| crystal | space group | system | theory | remark | result |
|---|---|---|---|---|---|
| monoclinic hafnium oxide | No. 14 | Ti(Hf) center, lowest formation energy configuration for each q | HSE06 hybrid DFT | the supercell may bias an open shell's anisotropy; not checked against measurements | dΔE_f/dε for (001) in-plane biaxial strain (positive in tension), q = -1, εF = 0 at the VBM 8 meV/%; strain derivative of the defect formation energy under uniaxial tension along [100], charge state -1, Fermi level at the VBM -30 meV/% |
| α-quartz silica | No. 154 | S(O) center, charge +1, spin 1/2, about C1 symmetry, nucleus: O with 2 Si at 1.58 to 1.63 Å, 3.01 Å from the atom with the most spin | r2SCAN on HSE06 geometries | in a test radical the isotropic part was over 25% off the all-electron value | isotropic hyperfine interaction with the oxygen-17 nucleus -3.93 MHz; ¹⁷O axial hyperfine parameter b with A∥ = a + 2b -6.54 MHz |